First-principles data

H⁻ formation from gaseous WHCl by electron-induced ion-pair dissociation, leaving WCl⁺ by ωB97M-V//ωB97X-D3(BJ) (remark: not checked against measurements) -> thermochemical threshold energy at 0 K 10.18 eV
gas-phase dissociative ionization e⁻ + BHMe → BH⁺ + CH3 + 2 e⁻ by B2GP-PLYP-D3(BJ)//ωB97X-D3(BJ) (remark: not checked against measurements) -> thermochemical threshold energy at 0 K 13.16 eV
gas-phase dissociative electron attachment e⁻ + ZnH(iPr) → Zn(iPr) + H⁻ by B2GP-PLYP-D3(BJ)//ωB97X-D3(BJ) (remark: not checked against measurements) -> thermochemical threshold energy at 0 K 2.63 eV
gas-phase DEA channel Fe(CO)₄(NH₃) + e⁻ → Fe(CO)₃(NH₃)⁻ + CO by ωB97M-V//ωB97X-D3(BJ) (remark: not checked against measurements; the double hybrid and the other functionals disagree; spin-contaminated) -> thermochemical threshold energy at 0 K 0.49 eV
Ca–F bond cleavage on electron attachment to gas-phase CaF giving F⁻ and neutral Ca by B2GP-PLYP-D3(BJ)//ωB97X-D3(BJ) (remark: not checked against measurements) -> thermochemical threshold energy at 0 K 2.05 eV
dissociative electron capture by Al(OSiH₃) in the gas phase to form Al⁻ and SiH₃O by ωB97M-V//ωB97X-D3(BJ) (remark: not checked against measurements) -> thermochemical threshold energy at 0 K 5.65 eV
gas-phase dissociative electron attachment e⁻ + SiMe2Br → SiMe2 + Br⁻ by ωB97M-V//ωB97X-D3(BJ) (remark: not checked against measurements) -> thermochemical threshold energy at 0 K -0.30 eV
gas-phase dissociative electron attachment e⁻ + SiMe2Br → SiMeBr⁻ + CH3 by PBE0-D3(BJ)//ωB97X-D3(BJ) (remark: not checked against measurements) -> thermochemical threshold energy at 0 K 1.45 eV
gas-phase dissociative electron attachment e⁻ + Mo(NtBu)(NMe2)2 → Mo(NtBu)(NMe2)⁻ + NMe2 by PBE0-D3(BJ)//ωB97X-D3(BJ) (remark: not checked against measurements; a ground state's spin is unsure) -> thermochemical threshold energy at 0 K 2.30 eV
gas-phase dissociative ionization e⁻ + Htfac → CF3C(OH)CHCO⁺ + CH3 + 2 e⁻, parent molecule: trifluoroacetylacetone (enol) by PBE0-D3(BJ)//ωB97X-D3(BJ) -> thermochemical threshold energy at 0 K 10.74 eV
the gas-phase dissociative ionization e⁻ + SiMeI2 → SiMeI⁺ + I + 2 e⁻ by PBE0-D3(BJ)//ωB97X-D3(BJ) (remark: not checked against measurements) -> thermochemical threshold energy at 0 K 10.28 eV
the gas-phase dissociative electron attachment e⁻ + MoO2Cl(OtBu) → MoOCl(OtBu)⁻ + O by ωB97M-V//ωB97X-D3(BJ) (remark: not checked against measurements; far from the other functionals) -> thermochemical threshold energy at 0 K 4.47 eV
O⁻ formation from gaseous Ir(O)H₂ by electron-induced ion-pair dissociation, leaving IrH₂⁺ by r2SCAN-D4//ωB97X-D3(BJ) (remark: not checked against measurements) -> thermochemical threshold energy at 0 K 12.27 eV
gas-phase dissociative ionization e⁻ + Se(SiMe3)F → SeF⁺ + SiMe3 + 2 e⁻ by B2GP-PLYP-D3(BJ)//ωB97X-D3(BJ) (remark: not checked against measurements) -> thermochemical threshold energy at 0 K 13.08 eV
reaction Se(OH)(g) + e⁻ → Se⁺(g) + OH⁻(g) + e⁻ by CCSD(T)//ωB97X-D3(BJ) (remark: not checked against measurements) -> thermochemical threshold energy at 0 K 10.58 eV
the gas-phase dissociative ionization e⁻ + SiH2Et → SiH2 + C2H5⁺ + 2 e⁻ by ωB97M-V//ωB97X-D3(BJ) (remark: not checked against measurements) -> thermochemical threshold energy at 0 K 10.47 eV
gas-phase dissociative ionization e⁻ + BMe(OEt) → B(OEt)⁺ + CH3 + 2 e⁻ by CCSD(T)//ωB97X-D3(BJ) (remark: not checked against measurements) -> thermochemical threshold energy at 0 K 11.11 eV
I⁻ formation from gaseous FeI₃ by electron-induced ion-pair dissociation, leaving FeI₂⁺ by CCSD(T)//ωB97X-D3(BJ) (remark: not checked against measurements; some of this molecule's thresholds have a large triples correction; a ground state's spin is unsure) -> thermochemical threshold energy at 0 K 7.54 eV
gas-phase dissociative electron attachment e⁻ + HfCl2(OiPr) → HfCl2 + OiPr⁻ by ωB97M-V//ωB97X-D3(BJ) (remark: not checked against measurements) -> thermochemical threshold energy at 0 K 3.46 eV
dissociative ionization of gaseous ZrF(OH)₃ to ZrF(OH)₂⁺ + OH + 2e⁻ by electron impact by r2SCAN-D4//ωB97X-D3(BJ) (remark: not checked against measurements) -> thermochemical threshold energy at 0 K 12.08 eV
F⁻ formation from gaseous CH₂FI by electron-induced ion-pair dissociation, leaving CH₂I⁺ by B2GP-PLYP-D3(BJ)//ωB97X-D3(BJ) (remark: not checked against measurements) -> thermochemical threshold energy at 0 K 9.47 eV
gas-phase dissociative electron attachment e⁻ + APTES → Si(OEt)3⁻ + NH2CH2CH2CH2, parent molecule: (3-aminopropyl)triethoxysilane by ωB97M-V//ωB97X-D3(BJ) (remark: not checked against measurements) -> thermochemical threshold energy at 0 K 2.56 eV
gas-phase dissociative ionization e⁻ + GaMe2(OAc) → GaMe(OAc) + CH3⁺ + 2 e⁻ by ωB97M-V//ωB97X-D3(BJ) (remark: not checked against measurements) -> thermochemical threshold energy at 0 K 13.08 eV
the gas-phase dissociative ionization e⁻ + MoF4Cl2 → MoF4Cl⁺ + Cl + 2 e⁻ by ωB97M-V//ωB97X-D3(BJ) (remark: not checked against measurements) -> thermochemical threshold energy at 0 K 11.48 eV
the gas-phase dissociative ionization e⁻ + CCl3Br → CCl3 + Br⁺ + 2 e⁻ by ωB97M-V//ωB97X-D3(BJ) -> thermochemical threshold energy at 0 K 13.90 eV
dissociative ionization of gaseous AlCl₂(OH) to AlCl₂⁺ + OH + 2e⁻ by electron impact by B2GP-PLYP-D3(BJ)//ωB97X-D3(BJ) (remark: not checked against measurements) -> thermochemical threshold energy at 0 K 13.20 eV
gas-phase dissociative electron attachment e⁻ + CoCp(CO)(PH3) → Co(CO)(PH3)⁻ + Cp by B2GP-PLYP-D3(BJ)//ωB97X-D3(BJ) (remark: not checked against measurements; the double hybrid and the other functionals disagree; a ground state's spin is unsure; an electronic state is unsure; a structure keeps a stray imaginary mode) -> thermochemical threshold energy at 0 K 5.01 eV
dissociation of an isolated YBr₂ molecule into YBr and Br⁻ upon capture of a free electron by CCSD(T)//ωB97X-D3(BJ) (remark: not checked against measurements) -> thermochemical threshold energy at 0 K 0.92 eV
the gas-phase dissociative ionization e⁻ + SnH2I2 → SnH2I⁺ + I + 2 e⁻ by r2SCAN-D4//ωB97X-D3(BJ) (remark: not checked against measurements) -> thermochemical threshold energy at 0 K 10.22 eV
gas-phase ion-pair formation e⁻ + SnMe2(OMe)2 → SnMe(OMe)2⁺ + CH3⁻ + e⁻ by PBE0-D3(BJ)//ωB97X-D3(BJ) (remark: not checked against measurements) -> thermochemical threshold energy at 0 K 9.86 eV
gas-phase dissociative electron attachment e⁻ + Co(MeCp)H → Co(MeCp) + H⁻ by ωB97M-V//ωB97X-D3(BJ) (remark: not checked against measurements) -> thermochemical threshold energy at 0 K 2.26 eV
gas-phase reaction e + InF₂Cl → InFCl + F⁺ + 2e by r2SCAN-D4//ωB97X-D3(BJ) (remark: not checked against measurements) -> thermochemical threshold energy at 0 K 21.88 eV